DFT results

Crystal & Case & Theory & Remark & Harmonic wavenumber [cm-1] \\
\hline
hydroxylated α-cristobalite SiO$_{2}$(101) (single silanols, 4.9 OH/nm²) & band of the bend of OH bonded to Ge (the higher in wavenumber of 2 such; one mode per cell) at the reacting site after the step Ge-O-H* + Hf(NMe2)4 → Ge-O-Hf(NMe2)3* + HNMe2 (earlier: GeCl4 binds at O-H and loses Cl as HCl, then H2O replaces the grafted group's Cl with OH, releasing HCl (three times)), cell covering 1.6 square nanometres & PBEsol & such values missed their lab check in r2SCAN+rVV10; the product may have lower forms & 1342 \\